{"compound": "glassy InGaZnO4", "system": "O atom (bonded to 2 In and 1 Ga at 1.80 to 2.13 Å), sample 5, generated by quenching, no defect introduced", "method": "LAK on r²SCAN geometries", "remark": "such values missed their lab check; a learned potential made the glass; the sign means little, as η is near 1", "quadrupole coupling C_Q of ¹⁷O [MHz]": -4.24}